{"formula": "palladosilicide (Pd2Si)", "case": "-3% biaxial strain in the (11-20) plane, other dimensions held", "xc": "HSE06", "density of states within about 0.2 eV of the Fermi level [states/eV per atom]": 0.153, "energy relative to the unstrained cell [meV/atom]": 35.92, "mean in-plane stress, positive in tension [GPa]": -14.92}
{"formula": "orthorhombic ZnSnAsP", "sg": "I2_12_12_1", "case": "+1.2% uniaxial strain along [100]", "xc": "HSE06", "mean electron effective mass [electron masses]": 0.07}
{"formula": "orthorhombic Ta4IrPt3Al4", "sg": "Amm2", "case": "at 10 GPa", "xc": "LDA", "density of states within about 0.4 eV of the Fermi level [states/eV per atom]": 0.572}
{"formula": "tetragonal Hf6Ga2Si", "sg": "P4/mmm", "xc": "MACE-MPA-0 (machine-learned potential)", "lowest optical phonon at the zone centre (negative if imaginary) [cm⁻¹]": 29.11}